* ThSi2-type YSi2, yttrium-site potassium, 25% K doping: r²SCAN lattice constant a 4.241 Å, lattice constant c 13.40 Å, mean distance from the doped site to its 12 nearest neighbours 3.174 Å, change in volume per atom 4.749 %
* MgCdZnO3 (C2/m): r²SCAN lattice constant a 13.78 Å, lattice constant b 3.088 Å, lattice constant c 6.254 Å
* La2ZnTiO6 (P21/c), Cl substituting for O (site 3 of 3), 1 in 24: HSE06 lattice constant a 5.594 Å, lattice constant b 5.807 Å, lattice constant c 9.691 Å, mean distance from the doped site to its 2 nearest neighbours 2.360 Å, change in volume per atom 4.051 %
* Tl3Cd2I7 (Pbam): PBEsol lattice constant a 13.31 Å, lattice constant b 14.74 Å, lattice constant c 4.503 Å, density 6.486 g/cm³, mean distance to the nearest neighbour 3.034 Å, shortest distance between two atoms 2.769 Å